iron (No. 139), neutral oxygen interstitial (Oᵢ), 32 atoms per supercell, pure elements as reference / PBE / defect formation energy -0.16 eV
Al₃InP₂Sb₂ (No. 1), neutral phosphorus vacancy defect (v_P) (next to 2 Al and 2 In), 32 atoms per supercell, pure elements as reference / PBEsol (remark: doubtful: it includes the strain energy of another functional's geometry) / defect formation energy 2.74 eV
Ti2HfCN2 (I4/mmm), neutral H interstitial, 30-atom cell, from the pure elements / PET-MAD-S 1.6 (machine-learned potential) / defect formation energy 1.60 eV
GaAl₅P₃Sb₃ (No. 1), neutral aluminum vacancy defect (v_Al) (site 4 of 5), 24 atoms per supercell, pure elements as reference / PET-MAD-S 1.6 (machine-learned potential) / defect formation energy 2.24 eV
WMoSe₃Te (No. 156), neutral molybdenum vacancy defect (v_Mo) (next to 3 Se and 3 Te), 36 atoms per supercell, pure elements as reference / LDA (remark: doubtful: it includes the strain energy of another functional's geometry) / defect formation energy 4.08 eV
HfGeSi4N8 (I-4), neutral H interstitial, 28-atom cell, from the pure elements / PBE (remark: doubtful: it includes the strain energy of another functional's geometry) / defect formation energy 1.39 eV
YPtCu4 (F-43m), neutral Y vacancy, 24-atom cell, from the pure elements / PBE+rVV10L (remark: doubtful: it includes the strain energy of another functional's geometry) / defect formation energy 3.45 eV
ScInN₂ (No. 38), neutral antisite scandium on the indium sublattice (Sc_In) (site 2 of 3), 24 atoms per supercell, pure elements as reference / PBE / defect formation energy -4.63 eV
Hf₂ZrTiO₈ (No. 111), neutral antisite titanium on the hafnium sublattice (Ti_Hf), 24 atoms per supercell, pure elements as reference / PET-OMat-S (machine-learned potential) / defect formation energy 2.13 eV
tetragonal hafnia, neutral hafnium vacancy defect (v_Hf), biaxially strained by +1% in the (001) plane, supercell of 24 atoms, hafnium-rich / PBE / defect formation energy 16.00 eV
GaAlNAs (No. 156), neutral arsenic vacancy defect (v_As), 36 atoms per supercell, pure elements as reference / PBE / defect formation energy 0.04 eV
cobalt antimony sulfide (No. 198), neutral antisite antimony on the cobalt sublattice (Sb_Co), 24 atoms per supercell, pure elements as reference / PBEsol / defect formation energy 3.42 eV